Q: What does r2SCANh give for BiSb3S2Te4 in No. 8?
A: The theoretical widest gap near the Fermi level is 0.224 eV and the theoretical gap between filled and empty levels is 0.224 eV.

Q: What does LDA give for Cd at the Al position (Cd(Al)) (next to 4 P) in Al2Ga2P3As in No. 38 (25% Cd-doped)?
A: The theoretical widest gap near the Fermi level is 1.007 eV and the theoretical gap between filled and empty levels is 0.000 eV.

Task: estimate the r²SCAN result for InGaPAs in Cm.
Answer: theoretical widest gap near the Fermi level 0.515 eV and theoretical gap between filled and empty levels 0.515 eV

Task: estimate the HSE06@PBE result for a neutral missing B atom (v(B)) in AlBN2 in No. 115 (64-atom supercell).
Answer: theoretical widest gap near the Fermi level 3.049 eV, theoretical gap between filled and empty levels 1.112 eV, net spin moment of the cell 3 μB and largest spin moment on one atom 0.191 μB

Q: What does SCAN give for O at the N position (O(N)) (next to 4 Al) in AlGaN2 in No. 156 (25% O-doped) (remark: doubtful: the moment doesn't fit the electron count, so bands are partly filled on this k-mesh)?
A: The theoretical widest gap near the Fermi level is 1.184 eV and the theoretical gap between filled and empty levels is 0.000 eV.

Q: What does LDA give for SbSBr (antimony sulfide bromide) in No. 62?
A: The theoretical widest gap near the Fermi level is 1.502 eV and the theoretical gap between filled and empty levels is 1.502 eV.
Experimentally, SbSBr (Pnma) has an optical gap of 2.2 eV (approximate, light absorption).

Q: What does GGA-PBEsol give for Si at the Al position (Si(Al)) in AlGaSb2 in No. 26 (1 in every 8 substituted)?
A: The theoretical widest gap near the Fermi level is 0.224 eV and the theoretical gap between filled and empty levels is 0.000 eV.

Q: What does PBE0 give for corundum-type dirhodium trioxide?
A: The theoretical widest gap near the Fermi level is 3.268 eV and the theoretical gap between filled and empty levels is 3.268 eV.
In experiments on it, the optical gap is 1.22 eV (corundum, 298 K, indirect, reflectance).

Task: estimate the PBE0@PBE result for N at the O position (N(O)) (next to 1 Si) in SnSiO4 in No. 65 (doped at 1 in 16, biaxially strained by +0.8% in the (001) plane (tetragonal {001})) (remark: doubtful).
Answer: theoretical widest gap near the Fermi level 3.102 eV

Task: estimate the HSEsol result for B3 titanium(IV) carbide.
Answer: theoretical widest gap near the Fermi level 1.043 eV and theoretical gap between filled and empty levels 1.043 eV

Q: What does HSE06@PBE give for neutral antisite Zn on the Te sublattice (Zn(Te)) (next to 3 Mg and 1 Zn) in ZnMgTe2 in No. 31 (32-atom supercell) (remark: doubtful)?
A: The theoretical widest gap near the Fermi level is 1.350 eV.

Q: What does HSE06@PBE give for Mo2S3Te in No. 1?
A: The theoretical widest gap near the Fermi level is 1.110 eV and the theoretical gap between filled and empty levels is 1.110 eV.